MACE-MPA-0 (machine-learned potential) predicts that L10 PdNi (P4/mmm site ordering, fraction of unlike pairs = 67%) has an E − E(P4/mmm order, 22% unlike pairs) of 15.68 meV per atom.